First-principles data

When CuV (space group No. 123) (with the lattice vectors of VNi) is calculated with v2-sregTM, the density of states within about 0.2 eV of the Fermi level is 1.084 states/eV per atom and the mean Fermi velocity is 3.881 10⁵ m/s.

We ran optB86b-vdW on Nb2Ru2C3 (space group No. 12) ((010) biaxial strain, ε = +2%) and found that its density of states within about 0.2 eV of the Fermi level is 0.411 states/eV per atom.

When HfNbF6 (space group Fm-3m) (+1% biaxial strain in the (111) plane) is calculated with r2SCAN, the density of states within about 0.2 eV of the Fermi level is 1.339 states/eV per atom, the energy relative to the unstrained cell is -0.165 meV/atom and the mean in-plane stress, positive in tension is -0.218 GPa.

We ran rev-vdW-DF2 on Ga4N2PAs (space group No. 25) and found that its density of states within about 0.2 eV of the Fermi level is 0.104 states/eV per atom.

When WMnC2 (space group No. 194) is calculated with LDA, the density of states within about 0.2 eV of the Fermi level is 0.482 states/eV per atom, the shear modulus (Hill average) is 289.3 GPa, the Young's modulus (Hill average) is 698.8 GPa, the elastic constant C11 is 715.3 GPa, the elastic constant C12 is 186.9 GPa and the elastic constant C13 is 226.4 GPa.

When PbNb7 (space group No. 139) is calculated with MS2, the density of states within about 0.2 eV of the Fermi level is 1.201 states/eV per atom.

We ran r2SCAN on Pt4Co2Pd2Fe (space group No. 8) and found that its density of states within about 0.2 eV of the Fermi level is 0.629 states/eV per atom, its spin polarisation near the Fermi level is -36.23 % and its largest spin moment on one atom is 3.379 μB.

We ran LDA on TaCs2I6 (space group No. 164) and found that its density of states within about 0.2 eV of the Fermi level is 0.757 states/eV per atom.

When Cu3Se2 (space group No. 155) (with the lattice vectors of Pd3Se2) is calculated with HSE06, the density of states within about 0.2 eV of the Fermi level is 0.809 states/eV per atom, the elastic constant C11 is 63.00 GPa, the elastic constant C12 is 34.65 GPa, the elastic constant C13 is 40.92 GPa, the elastic constant C33 is 24.62 GPa and the elastic constant C44 is 3.96 GPa.

We ran LDA on SnPdNi2 (space group No. 40) (at 4 GPa) and found that its density of states within about 0.2 eV of the Fermi level is 0.526 states/eV per atom.

When Cu2GeSTe2 (space group No. 44) (shear strain of +1.5% between the [100] and [010] directions) is calculated with r2SCAN, the density of states within about 0.2 eV of the Fermi level is 0.256 states/eV per atom, the energy relative to the unstrained cell is 0.322 meV/atom and the shear stress is 0.289 GPa.

When Ru4CuAl5 (space group P4/mmm) (+3% uniaxial strain along [100]) is calculated with TASK, the density of states within about 0.2 eV of the Fermi level is 0.521 states/eV per atom.